First-principles data

crystal  symmetry  system  method  remark  result
Zr6WPd  I4/mmm  with the lattice vectors of Nb6WPd  SevenNet-0 (machine-learned potential)  -  C44 8.96 GPa; isotropic Poisson ratio (VRH) 0.460; vL (polycrystal) 4.902 km s⁻¹; aggregate shear-wave velocity VS 1.339 km s⁻¹; elastic-constant Debye temperature TD 174.8 K
ZnHg6Te7  R3m  -  r²SCAN  -  mass density 7.421 g/cc; ⟨dNN⟩ 2.804 Å; unit cell dimension a 4.605 Å; lattice parameter c 79.01 Å; Zn-site bond length averaged over the 4 nearest neighbours 2.731 Å
Sc2Hf2CoIrCu2  P-4m2  -  r²SCAN  -  volume 16 Å^3/atom
Ag2HgSnS2Te2  C2  -  PET-MAD-S 1.6 (machine-learned potential)  without LO-TO splitting  highest phonon wavenumber at q = 0 (without LO–TO splitting) 307 1/cm
CsInSnF6  P312  -  r²SCAN  -  theoretical bandgap 3.9 eV
NaYO2  R-3m  -  HSE06  -  CBM effective mass 0.42 m0
MgSn2S2Se  I4mm  -  PBEsol  -  volume 23 Å^3/atom
FeOBr  P2/c  -  LDA+U  -  volume 17 Å^3/atom